Computed values

HSE06 predicts that In substituting for Hf (13-fold site) in Hf5Te4 [I4/m] (1 in 15) has a DOS near EF (about ±0.4 eV) of 0.434 states/eV per atom. HSEsol predicts that a Se dopant on a N site in Mg3AuN [Pm-3m, cubic] (1/8 substitution) has a DOS near EF (about ±0.4 eV) of 0.268 states/eV per atom. MS0 predicts that a neutral Pt-on-Ir antisite defect in Y2IrPt3Al4 [P-4m2, tetragonal] (calculated in a cell of 40 atoms) has a DOS near EF (about ±0.4 eV) of 0.520 states/eV per atom. r²SCAN predicts that a neutral vacant Pt site (site 2 of 4) in Pt9Pd2Sb [P4/mmm, tetragonal] (calculated in a cell of 24 atoms) has a DOS near EF (about ±0.4 eV) of 1.031 states/eV per atom. HSE06 predicts that Fe4Co2PtNi9 [Pmmm] has a DOS near EF (about ±0.4 eV) of 0.222 states/eV per atom, a spin polarisation of the electronic states near the Fermi level of -17.78 % and a largest single-site spin moment (m_max) of 3.514 μ_B. HSE03 predicts that a neutral vacant S site (site 4 of 4) in ZrW2MoS8 [Cm, monoclinic] (calculated in a cell of 24 atoms) (remark: doubtful: the average over energy may be far from the value at the Fermi level itself, and can even change the other way) has a DOS near EF (about ±0.4 eV) of 0.189 states/eV per atom. HSE06 predicts that a Ga dopant on a Pt site in Sc4PtAu2Zn [R-3m, rhombohedral] (1/4 substitution) has a DOS near EF (about ±0.4 eV) of 0.494 states/eV per atom. r²SCAN predicts that La substituting for Y in Y3Ni6Al2 [Im-3m] (1 in 12) has a DOS near EF (about ±0.4 eV) of 0.623 states/eV per atom. r²SCAN+SOC predicts that Ta3Nb3Pt2 [R32, rhombohedral] has a DOS near EF (about ±0.4 eV) of 0.936 states/eV per atom. MGGAC predicts that a Cu dopant on a Co site (16-fold site) in HfCo5 [F-43m, cubic] (1/20 substitution) has a DOS near EF (about ±0.4 eV) of 0.877 states/eV per atom, a spin polarisation of the electronic states near the Fermi level of -55.88 %, a total magnetization of the cell of 28.25 μ_B and a largest single-site spin moment (m_max) of 1.873 μ_B. r²SCAN gives Cs2CuAgCrTe4 [Cm, monoclinic] a DOS near EF (about ±0.4 eV) of 0.407 states/eV per atom, a spin polarisation of the electronic states near the Fermi level of 13.11 %, a largest single-site spin moment (m_max) of 3.375 μ_B and a Cs2Cu2CrTe4–Cs2Ag2CrTe4 mixing energy (C2/m endmembers as reference) of 12.47 meV atom⁻¹. HSE06 predicts that In3Cu2Co2Sb3 [P3m1, trigonal] has a DOS near EF (about ±0.4 eV) of 0.327 states/eV per atom. v2-sregTM gives a neutral interstitial He atom in Ir2InO6 [P-31m, trigonal] (calculated in a cell of 27 atoms) a DOS near EF (about ±0.4 eV) of 0.574 states/eV per atom, a spin polarisation of the electronic states near the Fermi level of -16.27 %, a total magnetization of the cell of 8.692 μ_B and a largest single-site spin moment (m_max) of 0.843 μ_B. LDA (VWN) predicts that Au4Ag3Cd2 [C2/m, monoclinic] (remark: doubtful) has a DOS near EF (about ±0.4 eV) of 0.263 states/eV per atom. r²SCAN+rVV10 gives Sc2ZnAl3 [P63/mmc, hexagonal] a DOS near EF (about ±0.4 eV) of 0.641 states/eV per atom. optB88-vdW gives Ag6InSb [I4/mmm, tetragonal] a DOS near EF (about ±0.4 eV) of 0.271 states/eV per atom. r²SCAN predicts that In5GaAs2Sb4 [Pm, monoclinic] has a DOS near EF (about ±0.4 eV) of 0.454 states/eV per atom. BEEF-vdW gives HfZrO [P3m1, trigonal] a DOS near EF (about ±0.4 eV) of 0.298 states/eV per atom. HSE06 predicts that a Pb dopant on a Ga site in LaGa2 [Fd-3m, cubic] (25% Pb-doped) has a DOS near EF (about ±0.4 eV) of 0.421 states/eV per atom. HSE06 predicts that BaAg2Bi2 [P-1, triclinic] has a DOS near EF (about ±0.4 eV) of 0.257 states/eV per atom. LDA gives a neutral C-on-S antisite in V4ZnC2S [P-6m2] (32-atom cell) a DOS near EF (about ±0.4 eV) of 0.549 states/eV per atom. GGA-PBEsol gives La2Ir4ZnGe3 [P-4m2, tetragonal] a DOS near EF (about ±0.4 eV) of 0.540 states/eV per atom. HSE06 gives HfTi2SnS8 [C2/m, monoclinic] a DOS near EF (about ±0.4 eV) of 0.042 states/eV per atom. GGA-PBEsol gives Yb2FeS4 [I41/amd, tetragonal] (remark: doubtful) a DOS near EF (about ±0.4 eV) of 3.154 states/eV per atom and a spin polarisation of the electronic states near the Fermi level of 26.61 %.